Calculated properties

We ran rev-vdW-DF2//r2SCAN+rVV10 on the reaction O-Hf(NEtMe)3* + O3 → O-Hf(NEtMe)2(NMeCHMe-OOOH)* (oxidant's insertion; following O-H* + Hf(NEtMe)4 → O-Hf(NEtMe)3* + HNEtMe; the grafted Hf is bonded to one O and one OH of the surface) on α-cristobalite SiO2(101) with 4.9 single silanols per nm² (1.63 nm² cell) (remark: not checked against measurements; a higher saddle may lie on the way; a spin crossing wasn't calculated; an electron probably moves on adsorption; its electronic state is in doubt; one determinant describes ozone poorly; the surface has already gained unpaired spins) and found that its activation barrier (from the adsorbed state) is 0.34 eV and its overall barrier (largest rise from any state to a later one) is 0.34 eV.